Computed values

According to rev-vdW-DF2, the band of the skeletal bend at CH bonded to two C (mixed with the C-C stretch of CH bonded to two C; skeletal bend at C bonded to two C and Si; the higher in wavenumber of 2 such; one mode per cell) at the reacting site after the step O-H* + SiPh(OMe)3 → O-SiPh(OMe)2* + MeOH on α-cristobalite SiO$_{2}$(101) surface with 4.9 single silanol groups per nm² (1.6 nm² cell) (remark: not checked against measurements; the product may have lower forms) has an infrared intensity per cell for polarization perpendicular to the surface of 0.7 km/mol.
According to r²SCAN+rVV10, the band of the Si-H stretch of SiH bonded to Ge and two Si (one mode per cell) at the reacting site after the step SiH3CH3(g) → SiH2CH3* + H* (at the two atoms of one dimer (bare Si and bare Ge)) on clean Si(001)-2×1 (2.4 nm² cell) (remark: not checked against measurements; this method's intensities are noisy on Si and Ge, and weak ones by twofold or more; the product may have lower forms) has an infrared intensity per cell for polarization perpendicular to the surface of 9.9 km/mol.